First-principles data

At the PBE+D3(BJ) level, chalcopyrite ZnGeAs2 [I-42d] (remark: doubtful: the gap is so narrow that the bands may be inverted) shows a mean electron effective mass of 0.02 m_e.
According to PBE+D3(BJ), AgInCl4 [#12] has a mean electron effective mass of 0.48 m_e.
According to GGA-PBEsol, ordered InAl0.5Ga0.5S3 [#187] has a mean electron effective mass of 0.09 m_e.
According to GGA-PBE, ordered ZnS0.75Te0.25 [#8] has a mean electron effective mass of 0.14 m_e.